DFT results

CH3 adsorbed on Si-terminated IrSi(011) (axes b < a < c) precovered with 2.5 CH2CHCH2 per nm², periodic surface cell of 1.57 square nanometres by rev-vdW-DF2 (remark: the layer rearranges into a higher form than its reference, and a lower one may exist) → net Bader charge on the adsorbate -0.65 e, work function change on adsorption -0.11 eV, highest harmonic wavenumber of the adsorbate 3004 cm-1
amorphous GaZnO_x (Ga/Zn = 1/1), O atom (bonded to 1 Ga and 3 Zn; 3.68 Å from the defect) at an O vacancy (charge +2; the missing O was bonded to 4 Zn; nearest metals Zn at 2.3 Å, Zn at 2.5 Å, Zn at 2.7 Å, Zn at 2.7 Å and Ga at 3.3 Å) by r2SCAN (remark: not checked against measurements; a learned potential made the glass; without the cell's charged background, about 0.2 eV higher per unit of positive charge; with the core hole its sign may differ) → initial-state O 1s binding-energy shift (relative to its element's mean in the defect-free film) -0.48 eV, initial-state O 1s binding-energy shift (relative to the same atom without the defect) -0.16 eV
uncoated MgO(100) substrate, ordered monolayer of the alcohol C8H18O (R-OH → RO* + H*, R = octyl, H* on a surface anion), grafting density 3.79 molecules/nm², 1 per simulation cell by BEEF-vdW on rev-vdW-DF2 geometries (remark: this kind of calculation missed its lab check; such changes were mostly too negative; protons moved, so the layer isn't quite the equation's product) → change in work function on coating (the step in the vacuum level, with no band bending) -0.48 eV
bilayer of BiTeI (Te-Bi-I from the bottom) on BiTeI (I-Bi-Te from the bottom) with its upper layer shifted 5/12 of the cell's long diagonal from AcB BaC stacking, sites lettered from the bottom, anions in capitals, AcB CbA is at 1/3 by r2SCAN+rVV10 (remark: not checked against measurements) → energy relative to AcB CbA stacking 9.86 meV per unit cell, interlayer spacing between the facing atomic planes 3.393 Å